r2SCAN+rVV10 gives (benzene)(1,3-cyclohexadiene)ruthenium adsorbed on AlN(0001), with NH2 on three in four of the top Al atoms and NH3 on the rest (1.00 nm² cell) (remark: the polar slab has an unscreened field) a change in the cell's dipole moment on adsorption (positive if its positive end points outward) of -0.09 e Å, a zero-point correction to the adsorption energy of 0.01 eV and a harmonic entropy of adsorption (250 °C, 1 bar) of -178 J/(mol K).
PBE0-D3(BJ)/SMD//B3LYP-D4 predicts that Si-N hydrolysis in SiF3-N(SiH3)2 (SiN cluster model, aqueous, F⁻-assisted) (plus 3 explicit H2O, etchant conc. 1 M, proceeding associatively) (remark: this method missed its lab check; ωB97M-V's Si-N barriers are far below those from measured etch rates) has a Gibbs energy barrier at 25 °C (largest rise from the reactants or any minimum reached first, even off the path) of 63.6 kJ/mol and a log10 of the Eyring rate per bond in s⁻¹ (25 °C, 1 mol/L of etchant) of 1.6.
harmonic transition-state theory on r2SCAN+rVV10//rev-vdW-DF2 gives the reaction CCCHCC* → CCHCC* + C* on Ru(10-11) (remark: the same calculation in rev-vdW-DF2 missed its lab check on barriers) a log10 of the forward rate constant in s⁻¹ (200 °C) of 4.0, a log10 of the forward rate constant in s⁻¹ (300 °C) of 5.6, a log10 of the forward rate constant in s⁻¹ (400 °C) of 6.7 and a log10 of the backward rate constant in s⁻¹ (300 °C, per site at unit coverages) of -2.0.
r²SCAN predicts that an O atom (bonded to 3 In and 1 Zn; 2.00 Å from the defect) at an O vacancy (charge +2; the missing O was bonded to 3 In and 1 Zn; nearest metals In at 2.1 Å, In at 2.2 Å, Zn at 2.3 Å, In at 2.7 Å and Zn at 3.2 Å) in amorphous In-Zn-O with In:Zn = 2:1 (remark: such values missed their lab check; a learned potential made the glass; includes a lasting rearrangement of the glass) has a quadrupole coupling C_Q of ¹⁷O of -1.56 MHz and a field-gradient asymmetry η of 0.40.